Calculated properties

- monoclinic bismuth iron molybdate, on the r2SCAN+rVV10 structure: HSE06 hybrid DFT (remark: on the structure from r²SCAN+rVV10) high-frequency relative permittivity 5.21
- cubic sodium chlorate: HSE06 hybrid DFT high-frequency relative permittivity 2.20; vs expt.: electronic permittivity 2.26 (square of refractive index, labelled sodium D line)
- LiBaF3 (space group Pm-3m): HSE06+D3 high-frequency relative permittivity 2.47
- Ho-211 (BaHo<sub>2</sub>CuO<sub>5</sub>): BLYP high-frequency relative permittivity 6.23
- Ca2InNbO6 (space group P21/c): RPBE high-frequency relative permittivity 4.80
- barium disilicate (BaSi<sub>2</sub>O<sub>5</sub>) (space group Pnma): HSE06 hybrid DFT high-frequency relative permittivity 2.54
- beta-gallium(III) oxide (space group C2/m): r2SCAN meta-GGA high-frequency relative permittivity 3.76; vs expt.: electronic permittivity 3.7 (from n squared)
- seligmannite (PbCuAsS<sub>3</sub>): r²SCAN0 high-frequency relative permittivity 6.88